Within HSE06 + Boltzmann transport with a constant mean free path, hexagonal SrPtAs (space group P63/mmc) (after r2SCAN structural relaxation) (remark: not checked against measurements) is found to have a transverse orbital magnetoresistance Δρ/ρ (averaged over three axes, with field times mean free path at 100 T nm) of 0.40 %, a transverse orbital magnetoresistance Δρ/ρ (averaged over three axes, with field times mean free path at 1000 T nm) of 17 %, a longitudinal orbital magnetoresistance Δρ/ρ (averaged over three axes, with field times mean free path at 100 T nm) of 0.13 % and a longitudinal orbital magnetoresistance Δρ/ρ (averaged over three axes, with field times mean free path at 1000 T nm) of 2.5 %.
Ge-substituted ZrO2 with the tetragonal P42/nmc structure and an Ge cation fraction of 6.25% (on a (111) polar-phase template at +3% epitaxial strain, in its own energetically favored orientation, one Zr30Ge2O64 quasirandom configuration) was studied in r²SCAN+rVV10 (remark: the tetragonal cell is distorted, and is tetragonal only on average), where its mean Born effective charge of Ge equals 3.91 e, its mean Born effective charge of Zr equals 5.36 e and its mean Born effective charge of O equals -2.63 e.
Within PBE0-D3(BJ)//ωB97X-D3(BJ), gaseous TaH2⁻ (triplet, anion of: tantalum dihydride) (remark: a ground state's spin is unsure) is found to have an electronic energy of the quintet relative to the triplet of -0.15 eV.
An O atom (of a hydroxyl; neighbours Ga at 1.88 Å (which has 4 O), Zn at 1.93 Å (4 O); H at 1.005 Å; 1.0 Å from the defect) at interstitial H (charge +1; as a hydroxyl; nearest metals Ga at 2.5 Å, Zn at 2.5 Å, Zn at 2.9 Å, In at 3.1 Å and In at 3.4 Å) in low-density a-InGaZnO4 model with ρ = 5.24 g·cm⁻³ was studied in r²SCAN ΔSCF (remark: a learned potential made the glass; without the cell's charged background, about 0.2 eV higher per unit of positive charge), where its core-level O 1s binding-energy shift (relative to its element's mean in the defect-free film) equals 1.31 eV.
the transition state of the gas-phase ligand exchange MoF6 + TiCl4 → MoClF5 + TiCl3F (singlet path, step 2 of 2) was studied in ωB97X-D3(BJ), where its Ti-F distance (bond that the reaction forms) equals 1.97 Å and its Ti-F Mayer bond order (bond that the reaction forms) equals 0.40.
Within HSE06 (partly with r²SCAN force constants) + T-matrix and Boltzmann transport, a Na-on-C substitution (Na_C) in 3C-SiC (space group F-43m) (off-centre Na configuration with q = +3, phonon–electron scattering omitted) (remark: the same calculation in r2SCAN missed its lab check on dopants that give free carriers; the defect's scattering is probably a little low; rough, as it's largely extrapolated to long waves; from a small supercell, whose images affect the defect strongly; rough, as an atom is too loosely held to be harmonic) is found to have a lattice thermal conductivity at 300 K (1e21 defects/cm³) of 24.0 W/(m K).
ZrO2 (Pca2₁) doped with Ti at 12.5% of the cation sublattice (ε_biax = -2%, (111) film, one Zr28Ti4O64 SQS, monodomain, axes: 1 long, 3 along P (P = 0 in fluorite)) was studied in r²SCAN (remark: not checked against measurements), where its elastic constant C44 equals 82 GPa, its elastic constant C55 equals 81 GPa and its elastic constant C66 equals 122 GPa.
Within r²SCAN + T-matrix and Boltzmann transport, the oxygen monovacancy (V_O) in wurtzite ZnO (defect charge +2, conc. 1E20 cm-3, w/o free-carrier scattering, directional avg.) (remark: this method missed its lab check on dopants that give free carriers; the defect's scattering is probably a little low; a lower structure may have been missed; this charge state may not be the stable one) is found to have a lattice thermal conductivity at 300 K (free paths limited by boundaries to 20 nm) of 8.44 W/(m K), a lattice thermal conductivity at 300 K (free paths limited by boundaries to 100 nm) of 14.0 W/(m K) and a lattice thermal conductivity at 300 K (free paths limited by boundaries to 1000 nm) of 20.3 W/(m K).
Within r²SCAN+rVV10//rev-vdW-DF2, the reaction Mo((CH3)3CN)(N(CH3)2)2* → Mo((CH3)3CN)(N(CH3)2)* + N(CH3)2* on Si-terminated tetragonal MoSi2(112) (remark: this method puts whole depositions too far uphill) is found to have a reaction energy (each species adsorbed separately) of -0.76 eV.
Within r²SCAN, Mg on In's site near the interface of amorphous HfO2 on amorphous In2O3 (3.0 Å into the amorphous In2O3 from interface 1) (remark: one site in one model; a metastable level in HSE06; the glass itself may hold the carrier; the same calculation in HSE06 missed its lab check) is found to have a transition level above valence band of amorphous In2O3 (0/-1) of 0.26 eV.
Within DD-r²SCAN, the vacancy–vacancy complex (Vac_N–Vac_Si) in beta-Si3N4 (3-coordinate N site, mean N–Si bond length 1.73 Å, spin-only moments 3 μB (charge +2) and 2 μB (charge +1)) (remark: the same atoms are lower as another defect; the spin is unsure) is found to have a transition level above valence band (+2/+1) of 1.01 eV and a transition level below conduction band (+2/+1) of 5.94 eV.
Within r²SCAN+rVV10, a free-standing (101) film of 8 cation layers cut from polar orthorhombic (Pca21) HfO2 (polar axis c, with 3 × (O replaced by 2 F) on each face per 36 Å² cell) (remark: not checked against measurements; it may have no barrier to the lower form; only metastable) is found to have an effective coordination number in cation layer 1 (counted from the polarization's positive face) of 5.6, an effective coordination number in cation layer 2 (counted from the polarization's positive face) of 7.3, an effective coordination number in cation layer 3 (counted from the polarization's positive face) of 6.6, an effective coordination number in cation layer 4 (counted from the polarization's positive face) of 6.4, an effective coordination number in cation layer 5 (counted from the polarization's positive face) of 6.3 and an effective coordination number in cation layer 6 (counted from the polarization's positive face) of 6.6.
Within LDA, wurtzite AlN with Mg on 8.33% of the cation sites and Ti on 8.33% of the cation sites ((0001) film at +1% biaxial strain, one quasi-random Al40Mg4Ti4N48 cell) (remark: not checked against measurements) is found to have a lattice constant a of 3.162 Å and a lattice constant c of 4.899 Å.
Within HSE06, the vacancy–vacancy complex (Vac_Ge–Vac_Si) in zinc-blende Si0.5Ge0.5 (an ordered alloy, charge +1, spin 1/2, about Cs symmetry, nucleus: Ge with 4 Si at 2.38 to 2.44 Å, 5.97 Å from the atom with the most spin, mean of 2 alike) (remark: the isotropic part lacks core polarization) is found to have an isotropic ⁷³Ge hyperfine coupling a of -9.87 MHz and an axial ⁷³Ge hyperfine coupling b (A∥ = a + 2b) of -1.28 MHz.
the gas-phase reaction Sc(Me-amd)3 → Sc(Me-amd)2(CH3) + CH3NCNCH3 (Me-amd: N,N'-dimethylacetamidinate) was studied in ωB97M(2)//PBE0-D3(BJ) (remark: the same calculation in ωB97M-V missed its lab check on main-group barriers; the saddle lies below the separated products; a bond opens before this saddle, over an unknown barrier), where its activation enthalpy at 298 K (one step) equals 250.8 kJ/mol.
A vacancy of Ga next to interstitial F in wurtzite GaN (space group P63mc) (charge -1, spin 1/2, about C1 symmetry, nucleus: N with 4 Ga at 1.94 to 1.96 Å, 2.93 Å from the atom with the most spin) was studied in HSE06, where its isotropic ¹⁴N hyperfine coupling a equals 4.62 MHz, its axial ¹⁴N hyperfine coupling b (A∥ = a + 2b) equals 1.89 MHz, its quadrupole coupling eQVzz/h of ¹⁴N equals -0.12 MHz, its field-gradient asymmetry η equals 0.30, its net spin on the atom (in its Voronoi cell) equals 0.032 electrons and its net s spin on the atom (in its PAW sphere) equals 0.002 electrons.
BBB(a) → B2(a) + B(a) on the Rh(111) facet was studied in harmonic transition-state theory on rev-vdW-DF2 (remark: this method missed its lab check on barriers), where its log10 of the forward rate constant in s⁻¹ (200 °C) equals 6.7, its log10 of the forward rate constant in s⁻¹ (300 °C) equals 7.8, its log10 of the forward rate constant in s⁻¹ (400 °C) equals 8.6 and its log10 of the backward rate constant in s⁻¹ (300 °C, per site at unit coverages) equals 8.4.
interstitial O at the coincidence interface of Si-terminated CoSi2(111) with Ru(0001) (one solute atom per 0.86 nm², matched at 7:13 surface cells, rotated by 5.2°, Ru strained by 2% and 2%) was studied in PBEsol (remark: not checked against measurements; an idealized interface, with no sites tried inside the Ru), where its segregation energy from an interstitial site in bulk CoSi2 (negative if bound) (most stable site) equals -0.77 eV.
SiGe (F-43m) with Bi on 0.926% of the Si sites (2.2×10²⁰ cm⁻³) (ordered alloy, periodic array of neutral dopants, at the undoped r2SCAN lattice, no spin-orbit coupling) was studied in r²SCAN (remark: not checked against measurements), where its energy of the conduction valley at L relative to the band edge (undoped host) equals 0.421 eV and its change on doping in the energy of the conduction valley at L relative to the band edge equals 0.017 eV.
Within HSE06, an adatom of P on free-standing monolayer 2H-MoSe2 is found to have a most stable charge with Fermi level in mid gap of 0.00 e, a highest stable charge of 1 e and a lowest stable charge of -1 e.
The reaction Hf(NMe2)4 → C8H23HfN4* + H* (by C-H scission; Hf(NMe2)4 = tetrakis(dimethylamido)hafnium) at a full inhibitor layer of 3-hexyne (bound by hexyne → C6H9* + ½ H2; 3.4 per nm²) on clean Co(0001) surface (A = 1.47 nm² per cell) was studied in rev-vdW-DF2//r²SCAN+rVV10 (remark: not checked against measurements; a higher saddle may lie on the way), where its transition-state energy (relative to the separated reactants) equals 1.59 eV and its activation barrier (from the adsorbed state) equals 2.25 eV.
The reaction [C4H9S]* + Mo(NMe2)4 → NMe2* + [C4H9S]Mo(NMe2)3 (Mo(NMe2)4 = tetrakis(dimethylamido)molybdenum) at a full inhibitor layer of butanethiol (bound by BuSH → C4H9S* + ½ H2; 5.9 per nm²), less one molecule per cell, on clean Mo(110) surface (A = 1.54 nm² per cell) was studied in optB88-vdW//r²SCAN+rVV10 (remark: not checked against measurements; from a constrained structure, not a true saddle; its electronic state is in doubt), where its transition-state energy (relative to the separated reactants) equals 6.01 eV and its activation barrier (from the adsorbed state) equals 6.83 eV.
the gas-phase reaction AlCpCl2 → AlCl2 + Cp was studied in ωB97M-V//PBE0-D3(BJ) (remark: not checked against measurements), where its bond dissociation enthalpy at 298 K equals 347.5 kJ/mol, its Gibbs energy of reaction at 298 K and 1 bar equals 291 kJ/mol, its Gibbs energy of reaction at 500 K and 1 bar equals 253 kJ/mol and its Gibbs energy of reaction at 700 K and 1 bar equals 216 kJ/mol.
Within r²SCAN-D4//ωB97X-D3(BJ), the gas-phase ion-pair formation e⁻ + TiCp(OMe) → TiCp⁺ + OCH3⁻ + e⁻ (remark: not checked against measurements) is found to have a thermochemical threshold energy at 0 K of 9.06 eV.
A Hf atom (bonded to 6 O at 1.98 to 2.21 Å; 2.1 Å from the defect's centre; 5.4 Å into the amorphous HfO2 from the electrode's outer plane) at an O vacancy (4.2 Å into the amorphous HfO2 from the electrode's outer plane) in a stack of amorphous HfO2 capacitor with TiN(001) electrodes and 5.2 excess O atoms per nm² was studied in PBEsol ΔSCF on r²SCAN geometries (remark: atoms' shifts narrowly missed their lab check; one small model of the interface; the stack has a lower, rebuilt form; includes a wider rearrangement of the stack; the frozen core made Hf's shifts 21% too large in test molecules), where its core-level Hf 4f binding-energy shift (relative to the same atom without the defect) equals 0.32 eV, its initial-state part of the Hf 4f shift (relative to the same atom without the defect) equals 0.33 eV and its final-state (screening) part of the Hf 4f shift (relative to the same atom without the defect) equals -0.01 eV.
Within RPBE on rescaled r²SCAN geometries, a free-standing 0.81 nm diameter [10-10] nanowire of MoP (space group P-6m2) (20 atoms per repeat, as Mo10P10, 300 K, current along the wire) (remark: not checked against measurements; partly reconstructed from the ideal cut) is found to have a ballistic conductance (Fermi level shifted by -0.2 eV) of 2.10 G₀, a ballistic conductance (Fermi level shifted by -0.1 eV) of 1.44 G₀, a ballistic conductance (Fermi level shifted by +0.1 eV) of 0.969 G₀ and a ballistic conductance (Fermi level shifted by +0.2 eV) of 1.56 G₀.
Within RPBE//rev-vdW-DF2, Cl loss from SiCl4* to give SiCl3* and Cl* on the Si-terminated (111) facet of C54-type TiSi2 already carrying 8.8 Si adatoms per nm² (in-plane cell area 1.36 nm²) (remark: DFT didn't follow the whole path; it binds differently on the clean surface) is found to have an energy of the transition state less that on the clean surface, both relative to the gas of 0.12 eV.
Within r²SCAN, a Ga atom (neighbours O at 1.86, 1.86, 1.87 and 1.92 Å; H at 1.99 Å; nearest metal Zn at 2.89 Å; 1.99 Å from the defect) at interstitial H (charge 0; as H on metal; nearest metals Zn at 1.7 Å, Ga at 2.0 Å, In at 2.9 Å, In at 3.0 Å and Ga at 3.2 Å) in amorphous multicomponent oxide with In, Ga and Zn cations in a mole ratio of 2:1:2 (remark: a learned potential made the glass; the structure isn't a minimum in HSE06; this form is never the stable one in HSE06) is found to have a net s spin on the atom (in its PAW sphere) of -0.007 electrons, a net p spin on the atom (in its PAW sphere) of -0.009 electrons and a net d spin on the atom (in its PAW sphere) of 0.006 electrons.
The recoil ejection of O from the surface of α-cristobalite SiO2(101) with 4.9 Si-CH3 per nm² (momentum imparted along the outward normal to O lying 2.45 Å below the uppermost atom and held to the surface by 2 O-Si bonds, 1.63 nm² surface cell at 0 K) was studied in r²SCAN molecular dynamics (remark: not checked against measurements; from the kinematics of one elastic head-on hit from behind, so not a sputtering threshold), where its minimum He ion energy to give the threshold recoil equals 18.1 eV, its minimum Ne ion energy to give the threshold recoil equals 11.8 eV, its minimum Ar ion energy to give the threshold recoil equals 14.2 eV, its minimum Kr ion energy to give the threshold recoil equals 21.6 eV, its minimum Xe ion energy to give the threshold recoil equals 30.0 eV and its minimum electron energy to give the threshold recoil equals 78.6 keV.
An O-on-F substitution (O_F) in rutile MgF2 (space group P42/mnm) (using elemental reference phases for the atomic chemical potentials) was studied in rev-vdW-DF2 with HSE06 band edges (remark: not checked against measurements), where its formation energy with Fermi level in mid gap equals 4.01 eV and its most stable charge with Fermi level in mid gap equals 0.00 e.
Within r²SCAN+rVV10, a coherent, periodic (001) multilayer of perovskite-phase SrTiO3 and BaZrO3 (alternating 2 and 2 cation planes, zero stress) (remark: not checked against measurements) is found to have an energy relative to 0.5 perovskite SrTiO3 + 0.5 perovskite BaZrO3 of 142.0 meV per formula unit.
The etch step *AlI + *I → AlI2(g) (the Al is an adatom, and takes I from the terrace) on Al(111) with its terrace covered by 0.9 I per nm² (surface area of 1.10 nm² per cell) was studied in RPBE//r²SCAN+rVV10 (remark: not checked against measurements; the open-shell product is less sure; the saddle may be that of another motion), where its overall barrier (largest rise from any state to a later one, desorption included) equals 1.63 eV.